Computed values

Task: estimate the r2SCAN with half a core hole result for the mean spectrum of 64 random O atoms in amorphous In-Zn-O with In:Zn = 2:1 (defect-free, 1 eV broadening, energy scale calibrated to ZnO's measured peak) (remark: not checked against measurements; a learned potential made the glass).
Answer: O K-edge XANES peak height (absolute cross section, peak 1 of 2) 0.95 Mb and absolute height of the 2nd of 2 peaks in the oxygen K-edge absorption spectrum 0.87 Mb

Task: estimate the LAK with a full core hole on r2SCAN geometries result for an O atom (neighbours Zn at 1.87 Å (which has 4 O), Zn at 1.91 Å (4 O), Zn at 1.93 Å (4 O)) in amorphous Ga-Zn-O with Ga:Zn = 1:5 (defect-free, quenched sample 2, 1 eV broadening, energy scale calibrated to ZnO's measured peak) (remark: not checked against measurements; a learned potential made the glass).
Answer: O K-edge XANES peak height (absolute cross section, peak 1 of 3) 0.75 Mb, absolute height of the 2nd of 3 peaks in the oxygen K-edge absorption spectrum 1.04 Mb and oxygen K-edge X-ray absorption cross section at peak 3 of 3 0.45 Mb

Task: estimate the LAK with a full core hole on r2SCAN geometries result for an O atom (neighbours Zn at 1.93 Å (which has 4 O), Zn at 2.02 Å (4 O), Zn at 2.04 Å (4 O), Ga at 2.11 Å (5 O)) in amorphous Ga-Zn-O with Ga:Zn = 1:2 (defect-free, quenched sample 7, rearranged to a lower form, 1 eV broadening, energy scale calibrated to ZnO's measured peak) (remark: not checked against measurements; a learned potential made the glass).
Answer: O K-edge XANES peak height (absolute cross section, peak 1 of 4) 0.80 Mb, absolute height of the 2nd of 4 peaks in the oxygen K-edge absorption spectrum 0.77 Mb, oxygen K-edge X-ray absorption cross section at peak 3 of 4 0.72 Mb and σ$_{abs}$ at the 4th of 4 O K-edge maxima 0.57 Mb

Q: What does r2SCAN with a full core hole give for an O atom (neighbours In at 2.07 Å (which has 7 O), In at 2.20 Å (6 O), In at 2.22 Å (6 O), In at 2.44 Å (6 O)) in amorphous In-Ga-O with In:Ga = 2:1 (defect-free, quenched sample 8, 1 eV broadening, energy scale calibrated to ZnO's measured peak) (remark: not checked against measurements; a learned potential made the glass)?
A: The O K-edge XANES peak height (absolute cross section, peak 1 of 3) is 0.92 Mb, the absolute height of the 2nd of 3 peaks in the oxygen K-edge absorption spectrum is 0.74 Mb and the oxygen K-edge X-ray absorption cross section at peak 3 of 3 is 0.81 Mb.

Task: estimate the r2SCAN with half a core hole result for an O atom (neighbours Zn at 1.97 Å (which has 4 O), Zn at 2.03 Å (4 O), In at 2.11 Å (5 O), In at 2.31 Å (6 O); 2.23 Å from the defect) at an O vacancy (charge +2; the missing O was bonded to 2 In and 2 Zn; nearest metals Zn at 1.7 Å, In at 2.2 Å, In at 2.3 Å, Zn at 2.9 Å and Zn at 3.2 Å) in amorphous In-Zn-O with In:Zn = 1:2 (1 eV broadening, energy scale calibrated to ZnO's measured peak) (remark: not checked against measurements; a learned potential made the glass).
Answer: O K-edge XANES peak height (absolute cross section, peak 1 of 2) 1.33 Mb and absolute height of the 2nd of 2 peaks in the oxygen K-edge absorption spectrum 0.84 Mb

Q: What does r2SCAN with a full core hole give for an O atom (of a hydroxyl; neighbours In at 2.23 Å (which has 5 O), In at 2.31 Å (5 O), In at 2.38 Å (5 O); H at 0.980 Å; 0.98 Å from the defect) at interstitial H (charge +1; as a hydroxyl; nearest metals In at 2.6 Å, In at 2.7 Å, In at 2.8 Å, In at 2.9 Å and In at 2.9 Å) in a-In$_{2}$O$_{3}$ (1 eV broadening, energy scale calibrated to ZnO's measured peak) (remark: not checked against measurements; a learned potential made the glass)?
A: The O K-edge XANES peak height (absolute cross section, peak 1 of 2) is 1.05 Mb and the absolute height of the 2nd of 2 peaks in the oxygen K-edge absorption spectrum is 1.01 Mb.

Task: estimate the r2SCAN with a full core hole result for an O atom (neighbours Ga at 1.83 Å (which has 4 O), Zn at 1.89 Å (3 O), Zn at 2.06 Å (4 O); 3.32 Å from the defect) at an O vacancy (charge 0; the missing O was bonded to 2 Ga and 1 Zn; nearest metals Ga at 1.2 Å, Ga at 1.5 Å, Zn at 2.7 Å, Ga at 3.5 Å and Zn at 3.6 Å) in amorphous Ga-Zn oxide (Ga:Zn = 2:1) (1 eV broadening, energy scale calibrated to ZnO's measured peak) (remark: not checked against measurements; a learned potential made the glass; includes a lasting rearrangement of the glass).
Answer: O K-edge XANES peak height (absolute cross section, peak 1 of 3) 1.12 Mb, absolute height of the 2nd of 3 peaks in the oxygen K-edge absorption spectrum 0.92 Mb and oxygen K-edge X-ray absorption cross section at peak 3 of 3 0.41 Mb

Task: estimate the r2SCAN with half a core hole result for an O atom (neighbours Zn at 1.93 Å (which has 4 O), Zn at 1.95 Å (4 O), Zn at 2.00 Å (4 O), In at 2.22 Å (5 O)) in amorphous phase of In-Ga-Zn-O with 2:1:3 cation stoichiometry (defect-free, quenched sample 5, 1 eV broadening, energy scale calibrated to ZnO's measured peak) (remark: not checked against measurements; a learned potential made the glass).
Answer: O K-edge XANES peak height (absolute cross section, peak 1 of 3) 0.90 Mb, absolute height of the 2nd of 3 peaks in the oxygen K-edge absorption spectrum 1.06 Mb and oxygen K-edge X-ray absorption cross section at peak 3 of 3 0.88 Mb

Task: estimate the LAK with a full core hole on r2SCAN geometries result for an O atom (neighbours Ga at 1.86 Å (which has 5 O), Ga at 1.89 Å (5 O), In at 2.16 Å (5 O)) in a-InGaZnO$_{4}$ (defect-free, quenched sample 6, 1 eV broadening, energy scale calibrated to ZnO's measured peak) (remark: not checked against measurements; a learned potential made the glass).
Answer: O K-edge XANES peak height (absolute cross section, peak 1 of 3) 0.94 Mb, absolute height of the 2nd of 3 peaks in the oxygen K-edge absorption spectrum 0.66 Mb and oxygen K-edge X-ray absorption cross section at peak 3 of 3 0.74 Mb